DFT results

Compound & Symmetry & Case & Theory & Result \\
\hline
MgCu4Sn-type Ni$_4$YMg & - & uniaxially strained by +1% along [110] & PET-OMat-S (machine-learned potential) & strain energy E$_s$ 0.691 meV atom⁻¹; axial stress under uniaxial loading (tensile positive) 1.565 GPa \\
cubic VSrO$_3$ & - & +2.25% shear deformation between [110] and [001] & MACE-MPA-0 (machine-learned potential) & strain energy E$_s$ 1.645 meV atom⁻¹; shearing stress 1.943 GPa \\
Al$_2$In$_3$PSb$_4$ & #5 & +1.5% (001) biaxial strain & PET-OMAD-S (machine-learned potential) & strain energy E$_s$ 3.322 meV atom⁻¹; average in-plane stress (tensile positive) 1.161 GPa \\
Pd$_3$CuSr$_2$P$_4$ & #115 & -1.5% (001) biaxial strain & PET-OMat-S (machine-learned potential) & strain energy E$_s$ 3.160 meV atom⁻¹; average in-plane stress (tensile positive) -1.848 GPa \\
ScZr2In3 & Cmmm & -3.6% biaxial strain in the (010) plane, other dimensions held & MACE-MPA-0 (machine-learned potential) & strain energy E$_s$ 40.34 meV atom⁻¹; average in-plane stress (tensile positive) -8.886 GPa \\
Sc4Ag2MgAl & R-3m & +2.25% uniaxial strain along [11-20], other dimensions held & PET-OMat-S (machine-learned potential) & strain energy E$_s$ 3.885 meV atom⁻¹; axial stress under uniaxial loading (tensile positive) 2.592 GPa \\
HfSnSe4 & P-3m1 & +2% biaxial strain in the (0001) plane, other dimensions held & LDA & strain energy E$_s$ 8.358 meV atom⁻¹; average in-plane stress (tensile positive) 2.769 GPa \\
Ba2Cu2PAs & P-6m2 & -3% biaxial strain in the (10-10) plane & PET-OMAD-S (machine-learned potential) & strain energy E$_s$ 16.10 meV atom⁻¹; average in-plane stress (tensile positive) -3.737 GPa \\